Calculated properties

When Cs3UNp2Se6 (space group No. 12) is calculated with r2SCAN+rVV10, the shortest Np–Se distance is 2.96 angstrom, the shortest U–Se distance is 2.97 angstrom and the shortest Cs–Se distance is 3.59 angstrom.
We ran r2SCAN on Nb4FeBi2 (space group No. 140) and found that its atomic volume is 20.2 Å^3/atom.
We ran r2SCAN+rVV10 on Sb2Te (space group No. 63) and found that its stiffness matrix element C11 is 78.7 GPa, its stiffness matrix element C12 is 58.1 GPa, its stiffness matrix element C13 is 23.5 GPa, its stiffness matrix element C22 is 68.3 GPa, its stiffness matrix element C23 is 34.2 GPa and its stiffness matrix element C33 is 133 GPa.
When BaAlIrO6 (space group No. 149) is calculated with r2SCAN (remark: elastically unstable), the theoretical density is 5.85 g cm⁻³.
We ran r2SCAN+rVV10 on tantalum dioxide bromide (TaO2Br) (space group No. 63) and found that its in-plane me* is 0.34 m_0, its electron density-of-states effective mass is 1.3 m_0, its conduction-band effective DOS at 300 K is 3.8e+19 cm^-3, its energy offset of the second conduction band from the first is 0.26 eV, its valence-band hole effective mass is 2.0 m_0 and its effective mass of holes within the layers is 1.7 m_0.
We ran r2SCAN on Ag2UO2(PO4)2 (space group No. 12) and found that its mean atomic spin moment of silver including its induced spin density is 0.90 μB.
When DyBi (space group Fm-3m) is calculated with r2SCAN+rVV10, the mean atoms-in-molecules (AIM) basin volume for Dy is 18.8 Å³ and the mean atoms-in-molecules (AIM) basin volume for Bi is 42.7 Å³.
When antimony-121 Mössbauer spectra of Ag3SbF8 (space group No. 21) is calculated with r2SCAN+rVV10, the isomeric shift of Sb referred to InSb is 9.75 mm/s, the eQV_zz(Sb) is 2.02 mm/s, the main component Vzz of the EFG tensor at Sb is -4.61 ×10²¹ V/m² and the EFG asymmetry parameter η at the Sb site is 0.87.
We ran r2SCAN on discandium carbide (Sc2C) (space group No. 162) and found that its Sc 3d contribution to N(EF) in states per eV per Sc atom is 0.73 and its C 2p contribution to N(EF) in states per eV per C atom is 0.10.
When La3CuAu3 (space group Imm2) is calculated with r2SCAN, the small-sphere absorption in water over the 400–700 nm range is 28 μm²/μm³ and the small-sphere absorption in water over the 700–1350 nm range is 5.0 μm²/μm³.
When V6WMo2 (space group No. 69) is calculated with r2SCAN, the reflectance at 450 nm is 54 %, the reflectance at 550 nm is 57 %, the reflectance at 633 nm is 59 % and the reflectance at 650 nm is 59 %.
When Ba2ScPaS6 (space group P21/c) is calculated with r2SCAN+rVV10 shifted to the HSE06 gap, the energy at which direct absorption first reaches 1 per micrometre is 3.12 eV, the calculated onset–gap separation (E_onset − E_gap) is 0.25 eV, the energy at which direct absorption first reaches 10 per micrometre is 3.21 eV, the direct absorption coefficient at 589 nm is 0.00 per μm and the photovoltaic efficiency limit of a 0.5 μm film from direct optical transitions is 3.2 %.